Calculated properties

[HSE06 on r²SCAN geometries] amorphous In-Ga-Zn-O (In:Ga:Zn = 2:3:1), Ga atom (bonded to 4 O; 3.72 Å from the defect) at interstitial H (charge -1; as a hydroxyl; nearest metals Ga at 2.3 Å, Ga at 2.3 Å, Ga at 2.7 Å, In at 2.8 Å and In at 2.9 Å) (remark: such values missed their lab check; a learned potential made the glass; metals trap two of the electrons, and in HSE06 such forms are almost never as stable as charge +1): gallium-71 quadrupolar coupling C_Q = 19.6 MHz
[LDA] ML GeS (structure type: SnS), at +2% strain along the zigzag axis with the other axis held, in a form that is relaxed from a start with the two planes slid opposite ways, and the metals close together between the chalcogens, on the polar form's lattice (remark: not checked against measurements): energy difference ΔE relative to the polar phase = 166.70 meV per 4-atom cell
[rev-vdW-DF2] atomic Cl adsorbed on Al-terminated γ-TiAl(110) precovered with 11.0 Cl per nm², surface cell area 1.37 nm² (remark: the surface itself rearranges; the layer rearranges into a lower form than its reference; the layer has a lower arrangement that the search missed; may include a further rebuilding of the surface; the layer is metastable): q_Bader(ads) = -0.83 e, change in surface work function after adsorption = -0.03 eV, highest unscaled harmonic adsorbate frequency ω_max = 250 1/cm
[one-shot HSE06 on r²SCAN+rVV10 orbitals and geometries] unsupported 6-cation-layer HfO2 (001) slab cleaved from the monoclinic P21/c phase, unpassivated slab, 2×1 in-plane supercell, 1 Zr in place of Hf per 53 Å², dopants in the outermost cation plane (remark: not checked against measurements; the k-mesh can miss a band edge): dopant-side surface ionization potential = 8.10 eV, far-side ionization potential (IP) = 8.17 eV, dopant-side electron affinity = 2.78 eV, electron affinity χ on the far side of the film = 2.85 eV, computed band gap Eg (counting any surface states) = 5.32 eV
[HSE06-D3(BJ) on r²SCAN+rVV10 geometries] a bilayer of GaSe-type Ga2SSe (Se-Ga-Ga-S from the bottom) on HfS2 sliding from AbC AbbA to AbC BccB stacking, sites lettered from the bottom, anions in capitals, strained to a common lattice (remark: not checked against measurements): change in the electrostatic potential step (top vacuum minus bottom vacuum) = -8.6 mV, reversible 2D polarisation P⊥ (half the absolute change in perpendicular dipole moment per unit area) = 0.038 pC/m
[LAK on r²SCAN geometries] amorphous Ga-Zn oxide (Ga:Zn = 5:1), Ga atom (bonded to 5 O; 2.55 Å from the defect) at interstitial H (charge -1; as a hydroxyl; nearest metals Ga at 2.4 Å, Ga at 2.5 Å, Ga at 2.5 Å, Ga at 2.7 Å and Ga at 2.9 Å) (remark: such values missed their lab check; a learned potential made the glass; metals trap two of the electrons; includes a lasting rearrangement of the glass): gallium-71 quadrupolar coupling C_Q = 20.6 MHz
[HSE06-D3(BJ)//r²SCAN+rVV10] clean AlN(11-20) surface, reaction AsH3(g) → AsH2* + H* (dissociative adsorption; AsH2 goes to the Al atom and H to the N atom) at two bonded surface atoms (bare Al and bare N), 1.07 nm² supercell (remark: its k-points omit Γ, so the gap may be too wide): computed electronic gap of the thin slab model with its surface states prior to the reaction step = 4.75 eV, energy of the slab's highest occupied state with respect to vacuum prior to reaction = -6.55 eV, energy of the slab's lowest unoccupied state relative to the vacuum level before reaction = -1.80 eV, computed energy gap of the thin slab including surface states at the reaction's saddle point = 4.08 eV, computed E_LUMO − E_HOMO of the thin slab with the products on the surface (surface states counted) = 3.38 eV
[rev-vdW-DF2] NH2 adsorbed on Br-precovered Mo(321) with 6.3 Br atoms per nm², surface cell area 1.11 nm²: d(N_ads–Mo_surf), shortest = 2.09 Å, d_N–H of the adsorbed species = 1.03 Å
[RPBE//rev-vdW-DF2] CH2CHCHCH2-precovered Ru(0001) (2.0 CH2CHCHCH2 per nm²) with adsorbed HCHO, surface cell area 1.02 nm² (remark: the same calculation in rev-vdW-DF2 missed its lab check on clean surfaces): ΔE_ads (negative for stable adsorption) = -0.57 eV, E_ads − E_ads(clean surface), positive if weaker = 0.02 eV
[HSE06-D3//r²SCAN+rVV10] SiH2Cl2 on fluorinated anatase-phase TiO2(001) carrying 4.7 singly bonded terminal F per nm², coverage 0.78 per nm², reacted: split into SiH2Cl (on O and Ti) and Cl (on Ti), 1 Si-Cl bond opened (remark: not checked against measurements; the real surface's reconstruction is left out; other products may be lower): reaction energy for chemisorption from the gas, with reaction at the surface (negative = exothermic) = -0.90 eV
[DD-PBE0 on HSE06 geometries] alpha-quartz silica (P3221), Mg atom occupying a Si lattice site neighboring a S atom occupying an O lattice site, charge -1, spin 1/2, about C1 symmetry, nucleus: S with 1 Si at 2.08 Å and 1 Mg at 2.53 Å, part of the defect and with the most spin: integrated spin magnetization in the atom's Voronoi volume = 0.819 electrons
[TASK on r²SCAN geometries] Te-doped InGaZnO4 (R3m, 11.1% of In sites substituted, 1.4×10²¹ cm⁻³), crystalline, Ga and Zn in distinct layers, ordered neutral dopants, lattice constants fixed at pristine r2SCAN values, dopant site symmetry m, SOC neglected (remark: not checked against measurements; another form is close in energy, and other methods may prefer it): mean energy of the Te p level in the conduction band above the valence band edge = 5.55 eV, bottom of the Te p level in the conduction band (above the valence band edge) = 4.73 eV, maximum energy of the Te p level in the conduction band, relative to the valence band maximum = 6.37 eV, percentage filling of the Te-p level within the conduction band = 0.0 %, share on Te of the Te p level in the conduction band = 34 %
[r2SCAN] amorphous In-Ga-Zn-O (In:Ga:Zn = 2:1:3), Ga atom (bonded to 4 O; 2.88 Å from the defect) at an O vacancy with one H 2.6 Å away (charge -1; as H on metal; the missing O was bonded to 3 In and 1 Zn; the metals nearest to the vacant site are In at 1.8 Å, Zn at 2.3 Å, In at 2.3 Å, In at 2.6 Å and Zn at 2.8 Å) (remark: not checked against measurements; a learned potential made the glass; it may ionize in a larger cell; metals trap two of the electrons, and in HSE06 such forms are almost never as stable as charge +1; without the cell's charged background, about 0.2 eV higher per unit of positive charge; with the core hole its sign may differ): initial-state Ga 1s binding energy relative to the average for gallium in the defect-free film = 0.14 eV, initial-state gallium 1s core-electron binding energy minus that of the same atom without the defect = 0.02 eV
[r²SCAN with HSE06 band edges] Ta3N5 (Cmcm), Er on Ta's site, on the 4c site with 6 N neighbours at a mean 2.08 Å, with the pure elements as reservoirs (remark: a lower state may be missing; the guest's 4f shell is frozen; not checked against measurements): formation energy with the Fermi level at midgap = 1.03 eV, most stable charge state with the Fermi level at midgap = -2 e
[harmonic transition-state theory on optB88-vdW//rev-vdW-DF2] CH2CHCH2 loss from Rh(CH2CHCH2)3* to give Rh(CH2CHCH2)2* and CH2CHCH2* on Rh(211) with a pre-existing adlayer of 2.2 CH2CHCH2 per nm², surface cell area 1.78 nm² (remark: the same calculation in rev-vdW-DF2 missed its lab check on clean surfaces' barriers; no saddle, as the path falls straight to the products; may be too fast, as any rise to the separated fragments isn't counted): log10(k1/s⁻¹), forward step, T = 200 °C = 12.3, log10(k1/s⁻¹), forward step, T = 300 °C = 12.4, log10(k1/s⁻¹), forward step, T = 400 °C = 12.4, log10 of the reactive sticking coefficient at 300 °C, neglecting site blocking by the layer = 0.0
[HSE06] IGZO (P2/m), Hf atom occupying an In lattice site neighboring F in an interstitial position, cation-ordered structure, In site coordinated by 6 O, average distance 2.19 Å, total magnetic moment 1 μB for q = +1 and 0 μB for q = 0, metastable configuration for q = +1 (remark: from an extrapolated curve; such values missed their lab check): E(q = +1, Req of q = 0) − E(q = +1, Req of q = +1) = 0.84 eV, dimensionless Huang–Rhys coupling constant S for the defect relaxing in charge state +1 from its charge 0 geometry = 39